| compound | space group | method | remark | formation energy referenced to the R-3c phases of LiNbO3 and LiTaO3 [meV per atom] |
|---|---|---|---|---|
| lithium tantalum niobium oxide Li2TaNbO6 | No. 148 | DFT-LDA | doubtful: it includes the strain energy of another functional's geometry | -2.588 |